* Ti3NbFe [C2/m, No. 12]: r2SCAN net magnetization 0.00 μB per atom
* MoCrB3 [Cmcm, No. 63]: r2SCAN nearest-neighbour spacing d(B–B) 1.75 Å, first-neighbor distance r(Cr–B) 2.14 Å, first-neighbor distance r(Mo–B) 2.36 Å